DFT results

Crystal, Symmetry, System, Method, Remark, ⁶⁹Ga isotropic hyperfine coupling [MHz], Anisotropic part (A∥ − a_iso)/2 of the ⁶⁹Ga hyperfine interaction [MHz]
β-gallium sesquioxide, "C2/m, no. 12", "Zn(Ga)–Liᵢ pair, charge +1, spin 1/2, on the Ga site with 4 O at a mean 1.84 Å, about C1 symmetry, nucleus: Ga with 4 O at 1.81 to 1.90 Å, 1.9 Å from the atom with the most spin", PBEsol on HSE06 geometries, the isotropic part lacks core polarization, -46.9, -1.26